DFT results

r2SCAN gives an O atom (bonded to 2 In and 1 Ga; 2.68 Å from the defect) at interstitial H (charge -1; as H on metal; nearest metals Zn at 1.7 Å, In at 1.8 Å, Zn at 2.9 Å, In at 3.2 Å and Ga at 3.3 Å) in a-InGaZnO4 at a low density of 4.75 g/cm³ (remark: such values missed their lab check; a learned potential made the glass; usually not the lowest form at this charge) an oxygen-17 quadrupolar coupling C_Q of 5.38 MHz and an EFG asymmetry parameter η of 0.25.